shorted PbTiO3-based FeCAP (P4mm phase, (001) orientation) with Fe(001) electrodes, 17 cation planes thick, ending in TiO2, bcc Fe strained to fit the film, abrupt single-domain model, planes counted from the interface that the polarization points away from | r2SCAN+rVV10 (remark: not checked against measurements) | g(EF) for cation layer 13: 0.35 per eV per cation | g(EF) for cation layer 14: 0.0032 per eV per cation | g(EF) for cation layer 15: 0.28 per eV per cation | g(EF) for cation layer 16: 0.015 per eV per cation | g(EF) for cation layer 17: 0.20 per eV per cation
a shorted capacitor of tetragonal (P4mm) PbTiO3 (001) between Co-ended CoAl(001) electrodes, 16 cation planes thick, ending in TiO2 below and PbO above, CsCl-type CoAl strained to fit the film, abrupt single-domain model, polarized away from the top interface, planes counted from the interface that the polarization points away from | r2SCAN+rVV10 (remark: not checked against measurements) | g(EF) for cation layer 13: 0.0040 per eV per cation | g(EF) for cation layer 14: 0.43 per eV per cation | g(EF) for cation layer 15: 0.0081 per eV per cation | g(EF) for cation layer 16: 0.22 per eV per cation